tetragonal intermetallic ScZr₄Cu in #123, (101) surface plane, 12.3 Å slab; DFT (PBEsol); average DOS within approximately ±0.2 eV of the Fermi level 1.200 states/eV per atom
HfTaC2 in P4/nmm, (110) surface, 6.8 Å film; DFT (r2SCAN); average DOS within approximately ±0.2 eV of the Fermi level 0.244 states/eV per atom
monoclinic iron titanium silicide (FeTi₂Si₂) in #12, (010) surface plane, 3.7 Å slab; r2SCAN+rVV10; average DOS within approximately ±0.2 eV of the Fermi level 0.828 states/eV per atom
trigonal intermetallic SrYZn₂Ga₂ in #164, (112̄0) surface plane, 8.9 Å slab; mBEEF; average DOS within approximately ±0.2 eV of the Fermi level 0.600 states/eV per atom
trigonal PdNi₃GeSi in #156, (112̄0) surface plane, 7.9 Å slab; r2SCAN+rVV10; average DOS within approximately ±0.2 eV of the Fermi level 0.592 states/eV per atom
hexagonal intermetallic CaY₃ in #194, (0001) surface plane, 11.4 Å slab; MGGAC; average DOS within approximately ±0.2 eV of the Fermi level 2.446 states/eV per atom
tetragonal intermetallic YHf₄Ru₅ in #123; DFT (PBEsol); average DOS within approximately ±0.2 eV of the Fermi level 0.238 states/eV per atom; VRH shear modulus G 92.85 GPa; E_VRH 239.3 GPa; second-order elastic constant C11 362.9 GPa; second-order elastic constant C12 108.1 GPa; second-order elastic constant C13 101.5 GPa
L21 HfPd₂Al, (110) surface plane, 9.0 Å slab; DFT (r2SCAN); average DOS within approximately ±0.2 eV of the Fermi level 0.523 states/eV per atom
tetragonal intermetallic TiTa₂Ru₄Al in #123, (110) surface plane, 4.4 Å slab; DFT (PBEsol); average DOS within approximately ±0.2 eV of the Fermi level 0.736 states/eV per atom
tetragonal intermetallic VRh in #123, (110) surface plane, 15.3 Å slab; hybrid DFT (HSE06); average DOS within approximately ±0.2 eV of the Fermi level 0.738 states/eV per atom
rhombohedral intermetallic Co₅NiCu in #160, (112̄0) surface plane, 4.9 Å slab; DFT (r2SCAN); average DOS within approximately ±0.2 eV of the Fermi level 0.774 states/eV per atom; spin polarization near the Fermi level -59.87 %; maximum local spin moment 2.123 Bohr magnetons
hexagonal Mn₆Ge₂P in #189; hybrid DFT (HSE06); average DOS within approximately ±0.2 eV of the Fermi level 0.402 states/eV per atom; spin polarization near the Fermi level -10.18 %; maximum local spin moment 3.689 Bohr magnetons
Zr4CoGa in P4/mcc, (110) surface, 9.2 Å film; hybrid DFT (HSE06); average DOS within approximately ±0.2 eV of the Fermi level 0.820 states/eV per atom
tetragonal intermetallic Hf₂AgCu in #99, (110) surface plane, 7.0 Å slab; GAM; average DOS within approximately ±0.2 eV of the Fermi level 0.848 states/eV per atom
tetragonal lanthanum hydride (La₂H₅) in #141, (110) surface plane, 9.7 Å slab; DFT (PBEsol); average DOS within approximately ±0.2 eV of the Fermi level 0.265 states/eV per atom
orthorhombic ordered CoNiGe₀.₅Si₁.₅ in #42; DFT (r2SCAN); average DOS within approximately ±0.2 eV of the Fermi level 0.251 states/eV per atom; spin polarization near the Fermi level -31.61 %; maximum local spin moment 0.564 Bohr magnetons
orthorhombic manganese iron boride (MnFeB₃) in #63, (001) surface plane, 5.9 Å slab; DFT (r2SCAN); average DOS within approximately ±0.2 eV of the Fermi level 0.310 states/eV per atom; spin polarization near the Fermi level -33.29 %; maximum local spin moment 2.950 Bohr magnetons
Ca2Mg3Ir in P63/mmc, (10-10) surface, 5.1 Å film; hybrid DFT (HSE06) (remark: doubtful); average DOS within approximately ±0.2 eV of the Fermi level 0.572 states/eV per atom
rhombohedral intermetallic Nb₇Ir₆ in #166, (101̄1) surface plane, 4.5 Å slab; DFT (r2SCAN); average DOS within approximately ±0.2 eV of the Fermi level 1.345 states/eV per atom
orthorhombic intermetallic FeCoPt in #44; DFT (PBEsol); average DOS within approximately ±0.2 eV of the Fermi level 1.128 states/eV per atom; mean Fermi speed 2.734 10⁵ m/s; spin polarization near the Fermi level -61.41 %; VRH shear modulus G 84.25 GPa; E_VRH 225.2 GPa; maximum local spin moment 2.700 Bohr magnetons
tetragonal intermetallic MoCu₅ in #123, (110) surface plane, 3.6 Å slab; HSE12s; average DOS within approximately ±0.2 eV of the Fermi level 0.422 states/eV per atom
hexagonal intermetallic Ca₂MgRh₃ in #194, (101̄0) surface plane, 4.7 Å slab; DFT (r2SCAN); average DOS within approximately ±0.2 eV of the Fermi level 0.946 states/eV per atom
monoclinic intermetallic RhPt₂Pd₈ in #12, (110) surface plane, 11.2 Å slab; DFT (r2SCAN); average DOS within approximately ±0.2 eV of the Fermi level 1.923 states/eV per atom
Pd2CuIn in I4/mmm, (100) surface, 8.1 Å film; r2SCAN+SOC; average DOS within approximately ±0.2 eV of the Fermi level 0.409 states/eV per atom
intermetallic Ti₃V, (110)-oriented slab, with a thickness of about 11 Å; hybrid DFT (HSE06) (remark: doubtful: the average over energy may be far from the value at the Fermi level itself, and can even change the other way); average DOS within approximately ±0.2 eV of the Fermi level 0.705 states/eV per atom
Mg8ScPt6 in R-3, (11-20) surface, 7.7 Å film; DFT (PBEsol); average DOS within approximately ±0.2 eV of the Fermi level 0.430 states/eV per atom
tetragonal intermetallic TiAg₄ in #87, (100) surface plane, 6.4 Å slab; hybrid DFT (HSE06); average DOS within approximately ±0.2 eV of the Fermi level 0.637 states/eV per atom
tetragonal magnesium lanthanum iridium silicide (MgLaIrSi₂) in #119, (100) surface plane, 8.2 Å slab; r2SCAN+rVV10; average DOS within approximately ±0.2 eV of the Fermi level 0.620 states/eV per atom
Fe8Pt in I4/mmm, (100) surface, 8.6 Å film; vdW-DF2; average DOS within approximately ±0.2 eV of the Fermi level 1.285 states/eV per atom; spin polarization near the Fermi level -15.06 %; maximum local spin moment 2.760 Bohr magnetons
B19′ TiPd, (010) surface plane, 9.0 Å slab; MS-PBEl; average DOS within approximately ±0.2 eV of the Fermi level 1.270 states/eV per atom
orthorhombic intermetallic LaZrCu in #63; HISS; average DOS within approximately ±0.2 eV of the Fermi level 0.762 states/eV per atom
TiPt8 in I4/mmm; r2SCAN+SOC; average DOS within approximately ±0.2 eV of the Fermi level 0.896 states/eV per atom